DFT results

Ag3PtBa4 (Pmm2, no. 25) by DFT-r2SCAN => NN Ag–Ag separation 2.92 angstrom, Pt–Ag nearest-neighbor distance 2.97 angstrom, Ba–Pt nearest-neighbor distance 3.29 angstrom, Ba–Ag nearest-neighbor distance 3.35 angstrom
Mo2RuTe4 (P1, no. 1) by r2SCAN+rVV10 => NN Mo–Mo separation 2.63 angstrom, Ru–Te nearest-neighbor distance 2.64 angstrom, Mo–Te nearest-neighbor distance 2.70 angstrom
PdIrZr3 (Cmcm, no. 63) by DFT-r2SCAN => Zr–Ir nearest-neighbor distance 2.82 angstrom, Zr–Pd nearest-neighbor distance 2.84 angstrom
Au2AgRhBa8 (P2/m, no. 10) by DFT-r2SCAN => Ba–Rh nearest-neighbor distance 3.08 angstrom, Ba–Au nearest-neighbor distance 3.26 angstrom, Ba–Ag nearest-neighbor distance 3.34 angstrom
Sr2Ca2Pt3 (R-3m) by DFT-r2SCAN => Ca–Pt nearest-neighbor distance 2.98 angstrom, Sr–Pt nearest-neighbor distance 3.07 angstrom
Ir4RhCo5 (P-1, no. 2) by DFT-r2SCAN => Co–Ir nearest-neighbor distance 2.57 angstrom, Co–Rh nearest-neighbor distance 2.58 angstrom
In2CdTe2Se2 (P1, no. 1) by r2SCAN+rVV10 => In–Se nearest-neighbor distance 2.61 angstrom, Cd–Se nearest-neighbor distance 2.66 angstrom, In–Te nearest-neighbor distance 2.79 angstrom
Tl3RbBr6 (P21/c, no. 14) by r2SCAN+rVV10 => Tl–Br nearest-neighbor distance 2.75 angstrom, Rb–Br nearest-neighbor distance 3.32 angstrom
EuAlF6 (Fm-3m) by DFT-r2SCAN => Al–F nearest-neighbor distance 1.81 angstrom, Eu–F nearest-neighbor distance 2.23 angstrom
ZnTmCsS3 (Cmcm, no. 63) by r2SCAN+rVV10 => Zn–S nearest-neighbor distance 2.30 angstrom, Tm–S nearest-neighbor distance 2.70 angstrom, Cs–S nearest-neighbor distance 3.50 angstrom
NbFeRbSe3 (P21/m, no. 11) by DFT-r2SCAN => Fe–Se nearest-neighbor distance 2.41 angstrom, Nb–Se nearest-neighbor distance 2.59 angstrom, Rb–Se nearest-neighbor distance 3.36 angstrom
ZrO(SeO4) (C2/c) by DFT-r2SCAN => Se–O nearest-neighbor distance 1.63 angstrom, Zr–O nearest-neighbor distance 1.98 angstrom
ScZrGe (I4/mmm) by DFT-r2SCAN => Zr–Ge nearest-neighbor distance 2.79 angstrom, NN Sc–Sc separation 2.82 angstrom
C8H6O4 (P-1, no. 2) by r2SCAN+rVV10 => H–O nearest-neighbor distance 1.02 angstrom, C–H nearest-neighbor distance 1.08 angstrom, C–O nearest-neighbor distance 1.24 angstrom, NN C–C separation 1.37 angstrom
Cs2N2Br (C2/m, no. 12) by r2SCAN+rVV10 => NN N–N separation 1.16 angstrom, Cs–N nearest-neighbor distance 3.12 angstrom, Cs–Br nearest-neighbor distance 3.57 angstrom
TiCoB (P-62m) by DFT-r2SCAN => Co–B nearest-neighbor distance 2.10 angstrom, Ti–B nearest-neighbor distance 2.34 angstrom